| Formula | Case | Method | Remark | Oxygen insertion energy referenced to O2 at 0 K, uncorrected [eV] |
|---|---|---|---|---|
| a shorted capacitor of polar (Pca21) Hf0.5Zr0.5O2 (001) between Mo(110) electrodes | 8 cation planes thick, ordered alloy, bcc Mo strained to fit the film, abrupt single-domain model, polarization counted from cubic fluorite, polarized from bottom to top, with one added O atom in the bottom electrode, one per 79 Å², neutral cell | RPBE on r²SCAN+rVV10 geometries | not checked against measurements | -1.17 |